DFT results

Cu4K2LiNaSe4 in C2/m
functional: rVV10
remark: doubtful: it includes the strain energy of another functional's geometry
energy of mixing from KNaCu2Se2 and KLiCu2Se2 in the P-3m1 structure: 4.370 meV/atom